Simulation summary

compound; case; theory; remark; result
GaP; Ga_i, net spin 0 μB at charge +3 and 1 μB at charge +2; HISS + one-dimensional multiphonon theory with HSE06 coupling; "other routes probably dominate; such values missed their lab check badly, and real capture can be far faster"; σ_p(T = 300 K) for direct multiphonon capture of a hole at a defect of charge +2 3.8e-23 cm²
Si; Ge_Si–C_i complex, net spin 1 μB at charge +1 and 0 μB at charge 0; HISS + one-dimensional multiphonon theory with HSE06 coupling; "other routes probably dominate; such values missed their lab check badly, and real capture can be far faster"; "direct non-radiative multiphonon capture cross-section for electrons at 300 K, defect initially in charge state +1 8.2e-23 cm²; σ_p(T = 300 K) for direct multiphonon capture of a hole at a defect of charge 0 2.3e-17 cm²"
monoclinic Ga2O3; S_O–V_O complex, on the O site with 3 Ga neighbours at a mean 1.91 Å and the O site with 4 Ga neighbours at a mean 2.01 Å, net spin 1 μB at charge +3 and 0 μB at charge +2; r2SCAN + one-dimensional multiphonon theory with HSE06 coupling; "one charge is never the lowest (negative U); the same atoms are lower as another defect; the pair isn't bound at some charges; one charge would lose its carrier to a band; from an extrapolated curve; other routes probably dominate; such values missed their lab check badly, and real capture can be far faster"; direct non-radiative multiphonon capture cross-section for electrons at 300 K, defect initially in charge state +3 4e-22 cm²
rhombohedral perovskite AlLaO3; Mn_Al, net spin 4 μB at charge 0 and 5 μB at charge -1; DD-r2SCAN + one-dimensional multiphonon theory with HSE06 coupling; "depends on where the coupling is taken; such values missed their lab check badly, and real capture can be far faster"; direct non-radiative multiphonon capture cross-section for electrons at 300 K, defect initially in charge state 0 2e-17 cm²